Calculated properties

Task: estimate the HSE06 ΔSCF on r2SCAN+rVV10 geometries result for a surface F atom (bonded to 3 Hf; 3.5 Å below the adsorbate-free surface's top heavy atom; one of 2 alike) beside intact adsorbed AlEt3 on fluorinated monoclinic HfO2(-111), with 18.3 F per nm² (coverage 0.76 per nm²) (remark: its lab check passed, but had no case like this; the surface is metastable, as it has a lower form; partly dissociated, with a bond stretched by over 18%; a bond of the surface opens).
Answer: F 1s binding energy (referenced to the vacuum level of the adsorbate-free surface, calibrated to one measured line) 692.92 eV

Q: What does r2SCAN ΔSCF on r2SCAN+rVV10 geometries give for an F atom (bonded to Si of the surface; F-surface Si 1.58 Å) of reacted CF4 (split into CF2 (on N) and 2 × F (on Si)) on bare β-Si3N4 (0001) surface (adsorbed at an areal density of 0.67/nm²) (remark: its lab check passed, but had no case like this; the surface is metastable, as it has a lower form; other products may be lower)?
A: The F 1s binding energy (referenced to the vacuum level of the adsorbate-free surface, calibrated to one measured line) is 691.06 eV.

Task: estimate the HSE06 ΔSCF on r2SCAN+rVV10 geometries result for an F atom (in F2S, which has no bond to the surface; bonded to S; one of 2 alike) of reacted SF4 (split into F2S (with no bond to the surface) and 2 × F (on Si)) on Si(100)-(2×1), with one Cl on each dimer atom (coverage 0.85 per nm²) (remark: its lab check passed, but had no case like this; other products may be lower; less sure, as electrons probably drifted into a level that the hole pulls down).
Answer: F 1s binding energy (referenced to the vacuum level of the adsorbate-free surface, calibrated to one measured line) 691.97 eV

Q: What does PBEsol ΔSCF on r2SCAN+rVV10 geometries give for an F atom (bonded to 2 Zn of the surface) of reacted NF3 (split into NO (with O from the slab, on O) and 3 × F (on Zn)) on hydroxylated wz-ZnO(0001) (5.6 μ-OH nm⁻²) (adsorbed at an areal density of 0.92/nm²) (remark: its lab check passed, but had no case like this; the slab has an unscreened polarization field; the slab's own field lowers the top's lines by roughly 0.2 eV against the substrate's; other products may be lower)?
A: The F 1s binding energy (referenced to the vacuum level of the adsorbate-free surface, calibrated to one measured line) is 686.67 eV.